Computed values

compound  symmetry  system  method  remark  principal ¹³C hyperfine value (smallest in size) [MHz]  principal ¹³C hyperfine value (middle in size) [MHz]  principal ¹³C hyperfine value (largest in size) [MHz]  core-polarization part of the isotropic ¹³C hyperfine coupling [MHz]
zinc-blende silicon carbide  -  B–B complex (B_C–B_Si), 3C polytype, charge +1, spin 1/2, about Cs symmetry, nucleus: C with 4 Si at 1.88 to 1.91 Å, 2.96 Å from the atom with the most spin, mean of 2 alike  HSE06 hybrid DFT  probably depends on the cell's size  1.34  1.64  14.4  -4.67
C  Fd-3m  Mg on C's site next to a vacancy of C, charge -1, spin 3/2, about C2h symmetry, nucleus: C with 4 C at 1.53 to 1.55 Å, 2.41 Å from the atom with the most spin, mean of 4 alike, the lower in isotropic coupling's size of 2 such  HSE06 hybrid DFT  the ground state is unsure  5.33  5.39  9.03  -1.11